First-principles data

Q: What does r2SCAN give for AlSe3TeTlZn [P1] (-1% biaxial strain in the (001) plane)?
A: The mean atomic volume is 27.7 Å3/atom.